DFT results

At the r2SCAN+rVV10 level, anatase TiO₂ (100) (bulk I41/amd, free-standing slab, 8 cation layers) (p(2×1), 2 × (3 O → 2 N) per face per 72 Å² cell) (remark: the same calculation in HSE06 missed its lab check; the k-mesh can miss a band edge) shows an ionization energy from the bulk VBM averaged over both surfaces of 6.76 eV.

According to r2SCAN+rVV10, an M-phase (P21/c) ZrO₂ (111) film with 6 layers of metal ions and vacuum on both sides (clean film with 2 La on the Zr sublattice and 1 O vacancy per cell (A = 49 Å²), La in the cation layer nearest the vacuum) (remark: not checked against measurements; the k-mesh can miss a band edge) has a dopant-side surface ionization potential of 6.41 eV, an energy from the valence band maximum to the vacuum level at the far face of 6.94 eV, an EA (surface nearest the dopants) of 2.34 eV, an electron affinity χ on the far side of the film of 2.87 eV and a theoretical energy gap (counting any surface states) of 4.07 eV.